Calculated properties

| crystal | space group | case | functional | lowest optical phonon frequency at Γ (imaginary shown as negative) [cm-1] |
|---|---|---|---|---|
| PbSnSSe | R-3m | -3% biaxial strain in the (0001) plane | r²SCAN | -46.29 |
| bismuth(III) sulfide | #167 | - | SOGGA | 44.75 |